First-principles data

CuMnO₂ [C2/m, No. 12] (transition: Néel) was studied in HSE06 fit to orders, where its mean-field Néel temperature T_N from HSE06 energy mapping equals 149 K, its Weiss temperature θ from exchange constants fitted to HSE06 spin-configuration energies equals -164 K, its width of the magnon spectrum from mapping HSE06 energies of magnetic orders onto a spin model equals 19 meV and its magnon velocity from HSE06 energy mapping equals 8.2 km/s.

Within HSE06 fit to orders, FeO₃Ti [P-1, No. 2] (transition: Néel) is found to have a mean-field Néel temperature T_N from HSE06 energy mapping of 82 K, a Weiss temperature θ from exchange constants fitted to HSE06 spin-configuration energies of 49 K, a width of the magnon spectrum from mapping HSE06 energies of magnetic orders onto a spin model of 19 meV and a magnon velocity from HSE06 energy mapping of 1.6 km/s. In the lab, FeO3Ti (ilmenite, R-3) shows a Curie-Weiss temperature of 17 K.

CaO₉V₄ [P4/n, No. 85] (transition: Néel) was studied in HSE06 fit to orders, where its mean-field Néel temperature T_N from HSE06 energy mapping equals 33 K, its Weiss temperature θ from exchange constants fitted to HSE06 spin-configuration energies equals -34 K, its width of the magnon spectrum from mapping HSE06 energies of magnetic orders onto a spin model equals 21 meV and its magnon velocity from HSE06 energy mapping equals 3.5 km/s.